When cubic NbCr4Sn (space group F-43m) is calculated with DFT-r2SCAN, the reflectivity at 450 nm is 56 %, the reflectivity at 550 nm is 65 %, the reflectivity at 633 nm is 59 % and the reflectivity at 650 nm is 60 %.
We ran DFT-r2SCAN on tetragonal La3Sn (space group I4/mmm) and found that its reflectivity at 450 nm is 57 %, its reflectivity at 550 nm is 59 %, its reflectivity at 633 nm is 59 % and its reflectivity at 650 nm is 61 %.
When Sc4AlN2S (space group P-6m2) is calculated with DFT-r2SCAN, the reflectivity at 450 nm is 38 %, the reflectivity at 550 nm is 41 %, the reflectivity at 633 nm is 39 % and the reflectivity at 650 nm is 39 %.
When cubic Au4BiSb3 (space group Pm-3m) is calculated with DFT-r2SCAN, the reflectivity at 450 nm is 83 %, the reflectivity at 550 nm is 77 %, the reflectivity at 633 nm is 76 % and the reflectivity at 650 nm is 77 %.
We ran DFT-r2SCAN on orthorhombic Nb2PtAu2 (space group Immm) and found that its reflectivity at 450 nm is 52 %, its reflectivity at 550 nm is 54 %, its reflectivity at 633 nm is 56 % and its reflectivity at 650 nm is 56 %.
We ran DFT-r2SCAN on La4RuSn2 (space group C2/m) and found that its reflectivity at 450 nm is 53 %, its reflectivity at 550 nm is 49 %, its reflectivity at 633 nm is 50 % and its reflectivity at 650 nm is 51 %.
When BaCa2Zn3 (space group P4/mmm) is calculated with DFT-r2SCAN, the reflectivity at 450 nm is 56 %, the reflectivity at 550 nm is 56 %, the reflectivity at 633 nm is 66 % and the reflectivity at 650 nm is 65 %.
We ran DFT-r2SCAN on Ca3Ni7In2 (space group R-3m) and found that its reflectivity at 450 nm is 44 %, its reflectivity at 550 nm is 55 %, its reflectivity at 633 nm is 59 % and its reflectivity at 650 nm is 60 %.
We ran DFT-r2SCAN on tetragonal PdAgAu6 (space group P4/mmm) and found that its reflectivity at 450 nm is 51 %, its reflectivity at 550 nm is 58 %, its reflectivity at 633 nm is 65 % and its reflectivity at 650 nm is 68 %.
We ran DFT-r2SCAN on hexagonal Ti2CAs (space group P6_3/mmc) and found that its reflectivity at 450 nm is 44 %, its reflectivity at 550 nm is 45 %, its reflectivity at 633 nm is 47 % and its reflectivity at 650 nm is 48 %.
When hexagonal MgCuSn (space group P-62m) is calculated with DFT-r2SCAN, the reflectivity at 450 nm is 69 %, the reflectivity at 550 nm is 70 %, the reflectivity at 633 nm is 67 % and the reflectivity at 650 nm is 67 %.
We ran r²SCAN+rVV10 on monoclinic GeTe2 (space group C2/c) and found that its reflectivity at 450 nm is 34 %, its reflectivity at 550 nm is 33 %, its reflectivity at 633 nm is 32 % and its reflectivity at 650 nm is 33 %.
When ZrZnInGa (space group Pmmm) is calculated with DFT-r2SCAN, the reflectivity at 450 nm is 60 %, the reflectivity at 550 nm is 59 %, the reflectivity at 633 nm is 56 % and the reflectivity at 650 nm is 54 %.
When tetragonal VAgAu2 (space group P4/mmm) is calculated with DFT-r2SCAN, the reflectivity at 450 nm is 60 %, the reflectivity at 550 nm is 65 %, the reflectivity at 633 nm is 65 % and the reflectivity at 650 nm is 65 %.
We ran DFT-r2SCAN on rhombohedral Sc4Ir2Zn (space group R-3m) and found that its reflectivity at 450 nm is 38 %, its reflectivity at 550 nm is 42 %, its reflectivity at 633 nm is 47 % and its reflectivity at 650 nm is 47 %.
We ran DFT-r2SCAN on hexagonal Cu3Si (space group P6_3/mmc) and found that its reflectivity at 450 nm is 50 %, its reflectivity at 550 nm is 31 %, its reflectivity at 633 nm is 44 % and its reflectivity at 650 nm is 47 %.